Simulation summary

We ran r²SCAN+U on CrTi5(PO4)6 in P1 and found that its effective electron mass m*_e (∥ [111]) is 8.7 m_0. When KCuPO4 in P21 is calculated with r²SCAN+U, the oxygen 2p occupation number per atom is 5.1 and the occupied O 2p band center relative to the valence band maximum is -2.81 eV. When CrPO4 in Pnma is calculated with r²SCAN+U, the b-axis electron effective mass is 8.7 m_0, the effective mass of electrons along the crystallographic c axis is 8.9 m_0 and the conduction-band effective mass along a is 10 m_0. We ran r²SCAN+U on BiFePaO5 in C2/c and found that its m_n* at 18° to the bc-plane normal is 1.3 m_0, its m_e* at 18° from c is 3.9 m_0 and its b-axis electron effective mass is 6.1 m_0. When PbMgIn2I6 in R3 is calculated with r²SCAN+rVV10, the lead 6s occupation number per atom is 2.0, the occupied Pb 6s band center relative to the valence band maximum is -7.33 eV, the lead 6p occupation number per atom is 1.5, the indium 5s occupation number per atom is 2.0, the occupied In 5s band center relative to the valence band maximum is -2.49 eV and the indium 5p occupation number per atom is 0.9. We ran GW (G0W0@HSE06) on Y6RuO12 in R-3 and found that its calculated smallest valence-to-conduction band separation at the same k-point is 1.72 eV, its VBM splitting between the two spin channels is 0.29 eV, its CBM splitting between the two spin channels is 0.72 eV, its Z factor at the valence band edge is 0.74 and its CBM quasiparticle weight Z is 0.74. When C22H22Cl2CuN2O8S2 in P-1 is calculated with r²SCAN+rVV10, the mean atomic volume is 10 Å^3/atom. We ran r²SCAN+rVV10 on CN3SO2F3 in P21/c and found that its avg. Bader charge (C) is 1.92 e, its avg. Bader charge (N) is -0.14 e, its avg. Bader charge (S) is 3.14 e, its avg. Bader charge (O) is -1.33 e and its avg. Bader charge (F) is -0.66 e. When NaTl2YCl6 in P21/c is calculated with r²SCAN+rVV10, the principal component of the electric field gradient at the sodium site is -0.116 ×10²¹ V/m², the EFG asymmetry parameter η at the Na site is 0.96, the Na NQCC (absolute value) is 0.292 MHz, the highest-frequency Na NQR line is 0.167 MHz, the principal component of the electric field gradient at the thallium site is -3.58 ×10²¹ V/m² and the EFG asymmetry parameter η at the Tl site is 0.36. We ran r²SCAN on Ca2LaZn2Ga2 in R-3m and found that its volume-normalized absorption cross section of a small nanosphere in water (400–700 nm) is 27 μm²/μm³ and its volume-normalized absorption cross section of a small nanosphere in water (700–1350 nm) is 6.0 μm²/μm³. We ran r²SCAN+rVV10 on Rb2(N3)Br in P4/mbm and found that its energy above the ground-state hull is 0.0 meV/atom, its E_coh is 3.75 eV/atom and its crystallographic density D_x is 3.50 g/cc. We ran r²SCAN+rVV10 on K2NbBrCl6 in P1 and found that its energy above the ground-state hull is 80 meV/atom, its E_coh is 3.55 eV/atom and its crystallographic density D_x is 2.30 g/cc.